Compound, Symmetry, Method, Enthalpy of formation [eV/atom]
SrGa4O7, #15, SevenNet-l3i5 (machine-learned potential), -2.09